Computed values

Calculations on a Zn atom (bonded to 4 O; 3.00 Å from the defect) at an O vacancy (charge +2; the missing O was bonded to 4 Zn; nearest metals Zn at 2.1 Å, Zn at 2.4 Å, Zn at 2.5 Å, Zn at 2.5 Å and Zn at 3.0 Å) in amorphous GaZnO_x (Ga/Zn = 1/5) with r²SCAN (remark: such values missed their lab check; a learned potential made the glass) yield a C_Q (e²qQ/h) of ⁶⁷Zn of 24.9 MHz and an electric-field-gradient (EFG) asymmetry η of 0.59.

With LAK on r2SCAN geometries, we obtain for a Zn atom (bonded to 4 O; 3.77 Å from the defect) at an O vacancy holding two H (charge +2; as one H on metal and a hydroxyl; the missing O was bonded to 2 In and 2 Zn; nearest metals In at 2.1 Å, Zn at 2.1 Å, Zn at 2.4 Å, In at 2.8 Å and Zn at 3.0 Å) in amorphous InZnO_x (In/Zn = 1/2) (remark: such values missed their lab check; a learned potential made the glass) a C_Q (e²qQ/h) of ⁶⁷Zn of -16.7 MHz.

Calculations on a Zn atom (bonded to 4 O at 1.88 to 2.28 Å) in amorphous GaZnO_x (Ga/Zn = 1/1) (defect-free, quenched sample 4) with r2SCAN with semicore states (remark: such values missed their lab check; a learned potential made the glass) yield a C_Q (e²qQ/h) of ⁶⁷Zn of 35.6 MHz.

Calculations on a Zn atom (bonded to 4 O; 3.95 Å from the defect) at an O vacancy with one H 2.8 Å away (charge -1; as H on metal; the missing O was bonded to 3 Ga; the metals nearest to the vacant site are Ga at 1.5 Å, Ga at 1.6 Å, Ga at 2.5 Å, Zn at 3.3 Å and Zn at 3.7 Å) in amorphous GaZnO_x (Ga/Zn = 1/2) with HSE06 on r2SCAN geometries (remark: such values missed their lab check; a learned potential made the glass; metals trap two of the electrons, and in HSE06 such forms are almost never as stable as charge +1) yield a C_Q (e²qQ/h) of ⁶⁷Zn of 29.2 MHz.